DFT results

| Crystal | Symmetry | System | measured | Method | Remark | Semilocal electron affinity [eV] | Semilocal ionisation energy [eV] |
|---|---|---|---|---|---|---|---|
| (101) orthorhombic indium monosulfide surface | - | - | - | r2SCAN+rVV10 | - | 4.06 | 5.22 |
| (11-20) HoCuTeS surface | P3m1, trigonal | - | - | r2SCAN+rVV10 | 4f levels left out | 3.22 | 4.31 |
| wurtzite ZnS | P63mc | (10-10) surface | ZnS (cubic, F-43m): electron affinity = 3.9 eV (298 K); ZnS (phase not stated): ionisation energy = 7.5 eV | r2SCAN+rVV10 | - | 3.58 | 6.36 |
| Bi2SnSe4 | R-3m | (0001) surface | - | r2SCAN+rVV10 | - | 5.04 | 5.45 |
| (01-12) α-gallium orthophosphate surface | - | - | - | r2SCAN+rVV10 | - | 3.06 | 8.46 |
| (100) Dy3SbO3 surface | C2/m, monoclinic | - | - | r2SCAN+rVV10 | about 0.5 eV more on a face of like energy; 4f levels left out | 2.16 | 2.85 |
| strontium orthostannate (Sr2SnO4) | P42/ncm, tetragonal | (001) surface | - | r2SCAN+rVV10 | - | 0.99 | 4.66 |
| Ba3Ho4O9 | R32 | (02-27) surface | - | r2SCAN+rVV10 | 4f levels left out | 0.58 | 4.33 |
| (001) Ra3Er2O5Br2 surface | I4/mmm, tetragonal | - | - | r2SCAN meta-GGA | 4f levels left out | 1.60 | 6.10 |
| (001) CoSb2-type iridium pernitride surface | - | - | - | r2SCAN+rVV10 | - | 4.55 | 5.08 |
| (010) Tl3AsSe4 surface | Pnma, orthorhombic | - | - | r2SCAN+rVV10 | - | 3.89 | 4.82 |
| (001) Cs2Cd2S3 surface | C2/m, monoclinic | - | - | r2SCAN+rVV10 | - | 1.26 | 3.18 |
| sulvanite-type Cu3VTe4 | P-43m | (100) surface | - | r2SCAN+rVV10 | - | 3.67 | 4.40 |
| (100) NaGeNbO5 surface | P21/c, monoclinic | - | - | r2SCAN+rVV10 | about 1.5 eV less on a face of like energy | 5.77 | 9.54 |
| (101) GdTa3O9 surface | C2/c, monoclinic | - | - | r2SCAN+rVV10 | a learned potential puts a cut that couldn't be used 0.17 J/m² lower | 3.08 | 7.73 |
| (110) ordered In0.75Al0.25P surface | P-43m, cubic | - | - | r2SCAN+rVV10 | - | 3.89 | 5.60 |
| (311) ordered Ge0.125Si0.875 surface | P-43m, cubic | - | - | r2SCAN+rVV10 | - | 4.41 | 4.95 |
| (10-12) Ba3(BO3)As surface | P63/mmc, hexagonal | - | - | r2SCAN meta-GGA | about 0.6 eV more on a face of like energy | 0.29 | 2.11 |
| (0001) Bi2Ge2Se5 surface | P-3m1, trigonal | - | - | r2SCAN+rVV10 | the crystal distorts in a learned potential | 4.77 | 5.20 |
| Ga2SiTe | I-42d | (110) surface | - | r2SCAN+rVV10 | - | 3.90 | 4.96 |
| (010) AgCd2GaSe4 surface | Cm, monoclinic | - | - | r2SCAN+rVV10 | - | 5.11 | 5.27 |
| Tb3NS3 | Pnma | (100) surface | - | r2SCAN+rVV10 | 4f levels left out | 3.64 | 5.26 |
| Ra3SrTi4O12 | I4mm | (100) surface | - | r2SCAN+rVV10 | from the mean of two faces 3.8 eV apart; a learned potential puts a cut that couldn't be used 0.20 J/m² lower; the crystal distorts in a learned potential | 2.56 | 4.81 |
| PaNBr | R-3m | (0001) surface | - | r2SCAN+rVV10 | - | 3.86 | 4.30 |
| (110) ordered ZnSe0.875S0.125 surface | F-43m, cubic | - | - | r2SCAN+rVV10 | - | 4.06 | 5.97 |
| NaCuTiS3 | Pnma | (100) surface | - | r2SCAN+rVV10 | - | 3.12 | 3.38 |
| (110) Cu2GaBSe4 surface | I-4, tetragonal | - | - | r2SCAN+rVV10 | - | 3.62 | 5.14 |
| silver tricyanomethanide (AgC4N3) | Ima2, orthorhombic | (010) surface | - | r2SCAN+rVV10 | - | 2.52 | 6.19 |
| (100) CuGaSnS4 surface | I-4, tetragonal | - | - | r2SCAN+rVV10 | a learned potential puts a cut that couldn't be used 0.06 J/m² lower | 4.58 | 6.07 |
| palladium selenite (PdSeO3) | P21/m, monoclinic | (001) surface | - | r2SCAN+rVV10 | - | 4.21 | 5.54 |
| (110) chalcopyrite cadmium silicon arsenide surface | I-42d, tetragonal | - | CdSiAs2 (chalcopyrite, I-42d): electron affinity = 3.85 eV | r2SCAN+rVV10 | - | 4.20 | 5.17 |
| (100) Sr3CdO4 surface | Pm-3m, cubic | - | - | r2SCAN+rVV10 | from the mean of two faces 0.9 eV apart | 2.92 | 4.07 |